AsMn2 (No. 216), (110) slab, d_slab = 5.8 Å by PBEsol+SOC (remark: doubtful: the run may have ended in a false, metastable or unconverged electronic or spin state) -> work function 4.47 eV
Ir2Rh (No. 141), (001) slab, d_slab = 11.4 Å by hybrid DFT (HSE06) -> density of states within about 0.2 eV of the Fermi level 0.888 states/eV per atom
HfPd8Al2 (Immm), neutral Hf interstitial, 33-atom cell by TM -> density of states within about 0.4 eV of the Fermi level 0.310 states/eV per atom
Ga5YZn (No. 123), neutral Zn-site vacancy, 28-atom cell, chemical potentials of the pure elements by r2SCAN+D3(BJ) -> formation energy -0.08 eV
HfScZr2 (No. 123), Y-for-Hf substitution, 1/8 substitution by DFT-PBEsol -> density of states within about 0.4 eV of the Fermi level 1.375 states/eV per atom
AgFeO2, film with its surfaces parallel to the (001) planes, ~10 Å thick, indexed on the ordered crystal's axes, outermost Ag replaced by Cu by hybrid DFT (HSE06) -> net magnetic moment 1.00 μB/atom
Pb3S2Se (No. 11), (010) slab, d_slab = 6.3 Å by DFT (r2SCAN) -> electron affinity 3.81 eV
TaV2W3 (P4/mmm), neutral C interstitial, 24-atom cell, from the pure elements by PET-OMAD-S (machine-learned potential) -> formation energy -0.19 eV
In3GaSe3S, sheet by HISS (remark: doubtful) -> electron affinity 3.98 eV
ordered Pb2SnS1.5Te1.5 (No. 156), Li-for-Sn substitution (next to 3 S and 3 Te), 1/6 substitution by PET-OMat-S (machine-learned potential) -> substitution energy -1.09 eV
Hf2SnSSe5 (Cm), Bi substituting for Se (site 3 of 3), 1 in 30 by HSE06+D3(BJ) (remark: doubtful: it includes the strain energy of another functional's geometry) -> substitution energy 2.50 eV
CaCl2-type O2Pt, (100) slab, d_slab = 8.9 Å by DFT-PBEsol -> work function 6.69 eV
ordered ZrIn0.5Al0.5 (No. 139), (100) slab, d_slab = 6.5 Å by DFT (r2SCAN) -> density of states within about 0.2 eV of the Fermi level 0.963 states/eV per atom
HfTiMoPd (P4mm), neutral Hf-on-Pd antisite, 32-atom cell by LAK -> density of states within about 0.4 eV of the Fermi level 0.676 states/eV per atom
CuO4Ru, film with its surfaces parallel to the (010) planes, thickness ≈ 9 Å, indexed as {100} in the underlying tetragonal cell, Se substituted for the outermost O by DFT-PBEsol -> theoretical band gap 0.00 eV
Ge5Si2 (Cm), P substituting for Si (site 3 of 4), 1 in 12 by DFT (r2SCAN) -> lattice constant a 6.870 Å, lattice constant b 3.962 Å, lattice constant c 22.66 Å, mean distance from the doped site to its 4 nearest neighbours 2.398 Å, change in volume per atom -0.172 %
Mg3O8Sn5 (No. 6), neutral Sn-site vacancy (site 5 of 5), periodic cell with 32 atoms by HSE06+D3(BJ) -> theoretical gap between filled and empty levels 0.620 eV
inverse Heusler CoFe2Ge, Ni-for-Fe substitution (next to 4 Co and 4 Fe), 1/16 substitution by DFT-PBEsol -> substitution energy 0.20 eV
B2TaV (No. 6) by DFT (r2SCAN) -> density of states within about 0.4 eV of the Fermi level 0.266 states/eV per atom, energy of mixing from TaB and VB in the Cmcm structure 29.60 meV/atom
RhTe6Br3 (R-3c), Se substituting for Br, 1 in 12 by r2SCAN+D3(BJ) -> substitution energy 1.59 eV
InIr2SiSr2 (No. 99), neutral Ir on the In site, 24-atom cell, chemical potentials of the pure elements by hybrid DFT (HSE06) (remark: doubtful: it includes the strain energy of another functional's geometry) -> formation energy 1.37 eV
CrGaSe3 (No. 2), Al-for-Ga substitution, 1/6 substitution by HISS -> theoretical widest gap near the Fermi level 1.724 eV, theoretical gap between filled and empty levels 1.724 eV, net spin moment of the cell 18 μB, largest spin moment on one atom 3.189 μB
Cd2OSe (No. 36), (100) slab, d_slab = 7.5 Å by hybrid DFT (HSE06) -> theoretical smallest direct gap 2.213 eV
Cd5S2Se4Zn (No. 157) by MACE-MPA-0 (machine-learned potential) -> lowest optical phonon at the zone centre (negative if imaginary) 38.32 cm⁻¹
PuSb2 (No. 64), (110) slab, d_slab = 8.6 Å by DFT-PBEsol -> mean distance to the nearest neighbour 2.979 Å, distance between the film's outermost nuclei 6.472 Å, shortest distance between two atoms 2.886 Å
MgZnO2 (I-42d), neutral O vacancy, under +0.75% of biaxial strain in the (001) plane, 32-atom cell, from the pure elements by SCAN+rVV10 (remark: doubtful: it includes the strain energy of another functional's geometry) -> formation energy 5.38 eV
NiPt3 (No. 47) by DFT (r2SCAN) -> density of states within about 0.2 eV of the Fermi level 1.116 states/eV per atom, mean Fermi velocity 3.510 10⁵ m/s, spin polarisation near the Fermi level -43.89 %, largest spin moment on one atom 1.014 μB
ordered Zr0.5Ti0.5SeTe, P-for-Te substitution (site 4 of 4) in a sheet, 1/12 substitution by DFT (r2SCAN) -> substitution energy 0.87 eV
SrBiF5 (C2/c), (010) surface, 8.0 Å film by WC -> electron affinity 1.81 eV
Ba3O7Rh2 (No. 139), neutral Ba-site vacancy (12-fold site), periodic cell with 24 atoms by DFT (r2SCAN) -> mean outward shift of the defect site's first shell of neighbours 0.040 Å, largest shift of a host atom 0.138 Å
PbSSnTe (No. 8), (010) slab, d_slab = 4.3 Å by DFT (LDA) -> ionization energy 4.79 eV
FOSc (No. 70), Mg-for-Sc substitution, 1/8 substitution by hybrid DFT (HSE06) -> theoretical widest gap near the Fermi level 5.728 eV, theoretical gap between filled and empty levels 0.000 eV, net spin moment of the cell 1 μB, largest spin moment on one atom 0.210 μB